Simulation summary

trigonal SnPb2S2Te (space group P-3m1, #164), (10-10) facet, 11.1 Å film / HSE06 (remark: doubtful: the cell's symmetry or starting geometry may have kept it from a lower structure) / surface formation energy 0.22 J m⁻²
ThNiSi (space group I41md), (100) surface, 8.1 Å film / MS-PBEl / work function Φ 3.57 eV
ScLa2, slab model of the (110) surface, about 10 Å thick / HSE06 / DOS within ~0.2 eV of EF 1.180 states/eV per atom
orthorhombic Pt5Co (space group Cmmm, #65), (010) facet, 5.8 Å film / HSE06 (remark: doubtful) / spin polarization near EF -11.23 %
orthorhombic La5GeSi2 (space group Fmmm, #69), neutral La vacancy (14-fold site), 32-atom cell, from the pure elements / MACE-MPA-0 (machine-learned potential) / defect formation enthalpy ΔHf 0.88 eV
rhombohedral BiCsSTe (space group R3m, #160), (11-20) facet, 13.0 Å film / LDA / ionization potential 4.27 eV
Nb2Si3C5 (space group P3m1), Ge substituting for C (site 3 of 5), 1 in 20 / rev-vdW-DF2 / DOS within ~0.4 eV of EF 0.337 states/eV per atom
cubic AlPtNb6 (space group Pm-3, #200) / PBEsol / DOS within ~0.4 eV of EF 1.159 states/eV per atom
tetragonal Al2Ru (space group I4/mmm, #139), (001) facet, 8.4 Å film / PBEsol / surface formation energy 1.85 J m⁻²
orthorhombic Zn3PtPd3Mn (space group Pmmm, #47) / r2SCAN+rVV10 / E_form -0.61 eV atom⁻¹
cubic Ba4As2S (space group Fd-3m, #227) / PBEsol+D3(BJ) / atomic volume 40.5 Å3/atom
GaAl6P2As5 (space group Imm2), neutral As vacancy (site 1 of 5), 28-atom cell, from the pure elements / HSE06 (remark: doubtful: it includes the strain energy of another functional's geometry) / defect formation enthalpy ΔHf 4.19 eV
alpha-cristobalite SiO2, neutral O vacancy, 24-atom cell / HSE06 / calculated largest energy gap near the Fermi level 7.117 eV / calculated HOMO-LUMO gap 7.117 eV; vs experiment: undoped SiO2 (quartz, P3121): band gap 9.0 eV (approximate)
hexagonal VWTa2S8 (space group P-6m2, #187), Bi on the S site (site 4 of 4), 1 in 24 / r2SCAN+rVV10 (remark: doubtful) / net spin magnetic moment per cell 4.398 μ_B
trigonal Ag3ScY2S6 (space group P31m, #157) / r2SCANh / calculated bandgap energy 2.95 eV
monoclinic PtSnVSe6 (space group Cm, #8), 2D sheet, 2 layers / r2SCAN+D3(BJ) / mean nearest-neighbour (NN) spacing 2.532 angstrom / thickness d from the bottommost to the topmost atom 9.107 angstrom / mean spacing of neighbouring layers 5.966 angstrom
tetragonal Al4CoIr5 (space group P4/mmm, #123), (110) facet, 4.2 Å film / r²SCAN / DOS within ~0.2 eV of EF 0.642 states/eV per atom / spin polarization near EF -15.40 % / largest single-site spin moment (m_max) 2.240 μ_B
hexagonal PbCuHo (space group P63mc, #186) / r²SCAN / net spin moment 1.30 μ_B/atom
monoclinic Zn2Ge2SbAs3 (space group C2, #5) / PBEsol / transverse elastic wave velocity in the polycrystal 2.561 km/s / ΘD (elastic) 294.8 K
rhombohedral Sn4MgTe5 (space group R-3m, #166) / HSE03 / calculated smallest valence-to-conduction band gap at the same k-point 0.328 eV
LaCo (space group P63/mmc), Au substituting for Co, 1 in 16 / PBEsol (remark: doubtful) / DOS within ~0.4 eV of EF 0.871 states/eV per atom / spin polarization near EF -5.92 % / net spin magnetic moment per cell 4.536 μ_B / largest single-site spin moment (m_max) 0.752 μ_B
Y2PdAu3Zn10 (space group Cm) / PET-MAD-S 1.6 (machine-learned potential) / largest normal-mode wavenumber at the simulation cell's Brillouin-zone center 211.5 cm^-1 / YAu2Zn5–YPd2Zn5 mixing energy (Immm endmembers as reference) 1.908 meV/atom
cubic BiSn4In4Sb3 (space group P-43m, #215) / PBEsol (remark: doubtful: the cell and its end members may not have kept one structure) / InSnBi–InSnSb mixing energy (F-43m endmembers as reference) -1.055 meV/atom
CuGeO3 (space group C2/m) / HSE06+D3 (remark: not the ground state) / a-axis lattice constant 11.45 angstrom / cell parameter along the b axis 2.955 angstrom / lattice constant c 6.998 angstrom / density 5.263 g/cm³ / mean nearest-neighbour (NN) spacing 1.793 angstrom / angle between the a and c axes of the conventional cell 101.0 °; vs experiment: CuGeO3 (Pmma): density 5.11 g/cm³
trigonal Al8Ca3Ba (space group P3m1, #156), Ti on the Ca site (next to 12 Al, 3 Ba and 1 Ca), 1 in 9 / PET-OMat-S (machine-learned potential) / substitutional energy 1.26 eV
TaNbW2 (space group Fm-3m), (110) surface, 4.5 Å film / HISS / calculated bandgap energy 0.00 eV
rhombohedral BiLa2Te (space group R-3m, #166), (11-20) facet, 6.9 Å film / PBEsol / surface formation energy 0.91 J m⁻²
Fe3Pt6Mn2Ni (space group C2/m) / r²SCAN (remark: not the ground state) / density 14.67 g/cm³ / mean nearest-neighbour (NN) spacing 2.645 angstrom / a-axis lattice constant 9.139 angstrom / cell parameter along the b axis 5.616 angstrom / lattice constant c 6.668 angstrom / angle between the a and c axes of the conventional cell 94.81 °
hexagonal Ag2Rb2SeTe (space group P-6m2, #187), neutral antisite Ag on the Te sublattice, 24-atom cell / PBEsol (remark: doubtful) / net spin magnetic moment per cell 0.327 μ_B / largest single-site spin moment (m_max) 0.026 μ_B
tetragonal YLaO2Te (space group I4mm, #107) / HSEsol / calculated largest energy gap near the Fermi level 2.243 eV / calculated HOMO-LUMO gap 2.243 eV
monoclinic KCsAs2F8 (space group C2, #5) / revTPSS (remark: doubtful: it includes the strain energy of another functional's geometry) / E_form -2.38 eV atom⁻¹
NbFe4Rh (space group F-43m), Mn substituting for Nb, 1 in 4 / PBEsol (remark: doubtful) / DOS within ~0.4 eV of EF 1.076 states/eV per atom / spin polarization near EF 0.15 % / net spin magnetic moment per cell 24.71 μ_B / largest single-site spin moment (m_max) 2.978 μ_B